[r2SCAN+rVV10 with independent particles and HSE06's gap] orthorhombic BaYCuSe3 (Cmcm), gap: HSE06, wavelength: 589, thickness: 500: electronic permittivity by independent particles = 6.52
[r2SCAN with independent particles and HSE06's gap] monoclinic CuPSe4 (C2/c), gap: HSE06, wavelength: 589, thickness: 500: electronic permittivity by independent particles = 7.46